Calculated properties

At the PBEsol + SOC + Boltzmann transport level, bcc W(110) with an ordered adlayer of one H atom per primitive surface cell ((1×1) slab) (remark: the same calculation in r2SCAN missed its lab check; the layer's order was imposed; the layer has no moiré or disorder to scatter from) shows a diffuseness 1 - p of electron scattering (share of drift momentum lost, 0 if specular) of 0.044, an added resistivity times thickness per surface of a thick film (averaged over current directions) of 0.70 μΩ cm nm, an added resistivity times thickness per surface of a thick film (current along [001]) of 0.28 μΩ cm nm and an added resistivity times thickness per surface of a thick film (current along [1-10]) of 1.13 μΩ cm nm.

According to r2SCAN, rhenium on the copper sublattice at the γ_us configuration for (110) slip by 1/2[1-10] in copper (#225) (remark: not checked against measurements) has a segregation energy (on the site nearest the fault plane, negative if bound) of 0.251 eV and a segregation energy (on the lowest site near the fault, negative if bound) of -0.007 eV.

At the r²SCAN molecular dynamics level, a primary O recoil in silica (low-quartz structure, struck atom bound to 2 Si, 0 K box of 180 atoms, launched with 42.8 eV of kinetic energy ca. 3° off the [11-20] direction and 22° off a direct hit on a bonded atom, O lying 4.9 Å ahead at a lateral offset of 0.3 Å, one simulation) shows a number of vacant O sites left of 1, a number of vacant Si sites left of 0.00, a number of atoms left out of place (interstitial, shifted or on another element's site) of 2, a number of atoms that took a like atom's site of 0.00 and a final distance of the struck atom from its site of 4.9 Å.

At the harmonic transition-state theory on rev-vdW-DF2 level, the MoSi2(10-11) surface reaction SiHN(CH3)2* → SiN(CH3)2* + H* (hexagonal crystal structure, Si-terminated slab) (remark: this method missed its lab check on barriers) shows a log10 of the forward rate constant in s⁻¹ (200 °C) of 5.0, a log10 of the forward rate constant in s⁻¹ (300 °C) of 6.5, a log10 of the forward rate constant in s⁻¹ (400 °C) of 7.6 and a log10 of the backward rate constant in s⁻¹ (300 °C, per site at unit coverages) of 2.7.

According to ωB97M-V/C-PCM//B3LYP-D4 with no outer waters and a literature proton hydration energy, the aqueous equilibrium HS2O3⁻ ⇌ S2O3²⁻ + H⁺ (ligand, in any protonation state: thiosulfate) (remark: the same calculation in ωB97M-V/SMD missed its lab check) has a pKa at 25 °C of 7.1.

According to r²SCAN+rVV10, Si2H6 adsorbed on amorphous Al2O3 surface with an OH density of 7.2 nm⁻² (1.11 nm² of surface per supercell) (remark: not checked against measurements; includes a surface proton's move; one patch of a glass that a learned potential made; the slab has a lower form) has a molecular adsorption energy (negative if bound) of -0.67 eV.

According to PBEsol ΔSCF on r²SCAN geometries, Hf on In's site next to interstitial F in InGaZnO4 (P2/m) (Ga and Zn ordered in rows, charge 0, on the In site with 6 O at 2.17 to 2.23 Å, atom: F with 1 Hf at 2.20 Å, 7 O at 2.27 to 2.69 Å, 2 Zn at 2.29 Å, 1 Ga at 2.32 Å and 2 In at 2.54 to 2.55 Å, part of the defect) (remark: such values missed their lab check, which had only other elements) has a core-level F 1s binding-energy shift (relative to F on O's site at charge +1) of -1.80 eV.

According to RPBE, a lone Co adatom on the Al-alloyed Ru(0001) surface, with Al in 25% of top-layer sites (remark: not checked against measurements; the added element's arrangement is assumed) has a hopping diffusion barrier in the easiest direction of 0.502 eV.

At the B2GP-PLYP-D3(BJ)//ωB97X-D3(BJ) level, the reaction WSCl(g) + e⁻ → WCl⁻(g) + S(g) (remark: not checked against measurements) shows a thermochemical threshold energy at 0 K of 4.17 eV.

According to harmonic transition-state theory on optB88-vdW//rev-vdW-DF2, MoCl5* dissociation to MoCl4* + Cl* on H/Mo(110) with 5.3 H atoms/nm² (slab area 1.12 × 10⁻¹⁴ cm² per cell) (remark: the same calculation in rev-vdW-DF2 missed its lab check on clean surfaces' barriers; may be too fast, as any rise to the separated fragments isn't counted; further bonds break past the saddle) has a log10 of the reaction probability per collision from the gas (300 °C, if the layer doesn't block it) of 0.0.

At the HSE06 level, an O atom (bonded to 2 Si at 1.60 to 1.67 Å with an angle of 139°; 3.3 Å from the defect's centre; 0.8 Å into the amorphous SiO2 from the Si/SiO2 interface at the channel's lower face) at a Si dangling bond (backed by three Si) (charge -1; 0.3 Å into the Si from the Si/SiO2 interface at the channel's lower face) in a stack of Al2O3/SiO2 on Si(001) (remark: one small model of the interface) shows an intrinsic-atomic-orbital (IAO) charge of O (ground state) of -0.89 e.

According to HSE06, a Ta interstitial in baddeleyite-type hafnium oxide (total magnetization (μB): 1 for q = +2, 0 for q = +1) has a mass-weighted displacement ΔQ between the charge states (+2/+1) of 2.44 amu^½ Å and a largest displacement of an atom between the charge states (+2/+1) of 0.12 Å.

According to PBEsol + Landauer transport, the Σ27 (115)[1-10] symmetric tilt grain boundary in fcc Ir (remark: the same calculation in r2SCAN missed its lab check) has a specific resistance of 0.596 fΩ m², a mean electron reflection probability of 55.1 % and a Landauer conductance per area of 0.9251 ×10¹⁵ S/m².

According to LDA, rutile TiO2 with 1 Ti replaced by La and 1 interstitial hydrogen in a supercell of 8 formula units (space group P1, lowest-energy configuration sampled, fully relaxed at zero pressure, a ≤ b in the parent rutile frame) (remark: the same calculation in PBEsol on the r2SCAN+rVV10 structure missed its lab check; the rutile cell is partly reconstructed) has an optical permittivity along a of 5.56, an optical permittivity along b of 5.72 and an optical permittivity along c of 6.55.

At the r2SCAN level, an extra Sn atom in amorphous SiO2 (charge +1, mean over cells) (remark: a learned potential made the glass) shows a Bader charge of Sn (at the start of migration) of 0.87 e, a net spin moment (at the start of migration) of 1 μB, a distance from Sn to its nearest atom (at the start of migration) of 2.42 Å and a strain energy of the glass (at the start of migration) of 0.43 eV.

According to r2SCAN, an O atom (bonded to 2 In and 1 Ga at 1.85 to 2.06 Å) in amorphous 3:1:2 indium-gallium-zinc oxide (defect-free, melt-quenched sample 5) (remark: such values missed their lab check; a learned potential made the glass) has a quadrupole coupling C_Q of ¹⁷O of 5.91 MHz and a field-gradient asymmetry η of 0.12.

At the LAK on r²SCAN geometries level, a Zn atom (bonded to 4 O; 2.88 Å from the defect) at an O vacancy holding two H (charge +2; as one H on metal and a hydroxyl; the missing O was bonded to 2 In and 1 Ga; nearest metals Ga at 1.7 Å, In at 2.1 Å, Zn at 3.2 Å, In at 3.3 Å and Zn at 3.4 Å) in amorphous 5:1:6 indium-gallium-zinc oxide (remark: such values missed their lab check; a learned potential made the glass) shows a quadrupole coupling C_Q of ⁶⁷Zn of 11.5 MHz.

At the TASK level, V_O near the interface of amorphous HfO2 deposited on monolayer WSe2 (a-HfO2 side, 4.2 Å from interface 2, site with 3 Hf nearest neighbors) (remark: one site in one model; one charge is only metastable; a nearby site is lower; a lower state of another sort isn't counted; a lower structure may be missing; the same calculation in HSE06 missed its lab check) shows a transition level above valence band of monolayer WSe2 (+2/+1) of 1.53 eV.

According to ωB97M-V/SMD//B3LYP-D4 with no outer waters and a literature proton hydration energy, the aqueous half-reaction [Fe(C2O4)(H2O)4]⁺ + e⁻ ⇌ [Fe(C2O4)(H2O)4] (ligand, in any protonation state: oxalate) (remark: this method missed its lab check; the method's mean absolute error on like measurements is 0.49 V) has a standard reduction potential vs SHE of 1.22 V.

According to r²SCAN+rVV10, pseudomorphic V/MgO(100) with a clean substrate surface (3 ML film) has a work function of 3.64 eV, a shortest distance from the first layer to substrate O of 2.11 Å, a Bader charge per atom of the first layer of 0.12 e, a magnitude of the top layer's Hirshfeld spin moment per atom of 1.62 μB and a top layer's d-band centre relative to the Fermi level of 0.88 eV.

According to HSE06, Zn on La's site in hexagonal La2O3 (P-3m1) (net spin 2 μB at charge +1 and 1 μB at charge 0) (remark: the same atoms are lower as another defect; from an extrapolated curve; such values missed their lab check) has a relaxation energy (charge +1, from the geometry of charge 0) of 0.95 eV and a Huang Rhys factor (charge +1, from the geometry of charge 0) of 36.

At the r2SCAN level, the Shockley partial of 90° character in silicon carbide (#216) (Burgers vector 1/6⟨112⟩, line along ⟨110⟩, glide plane (111), core structure: glide set, with the double-period reconstruction, dipole array with cores 15 Å apart) (remark: not checked against measurements) shows a shortest Si-C bond (at the C core) of 1.82 Å, a longest Si-C bond (at the C core) of 2.01 Å, a shortest C-C bond (at the C core) of 1.68 Å and a longest C-C bond (at the C core) of 1.69 Å.

At the r2SCAN level, one impact of a neutral 25 eV Ar atom on free sheet of graphene (incident along the normal, on a line that passes 1.10 Å from C at the top and 1.11 Å from C at the top, slab at 0 K, at the moment of the greatest force on the projectile) (remark: not checked against measurements; one trajectory, not a mean) shows a potential energy (relative to the slab at rest and the projectile far away) of 13.87 eV.

At the CCSD(T)//ωB97X-D3(BJ) level, cleavage of the HfH2F–F bond in gas-phase HfH2F2 (remark: not checked against measurements; a structure keeps a stray imaginary mode) shows a bond dissociation energy at 0 K of 7.28 eV.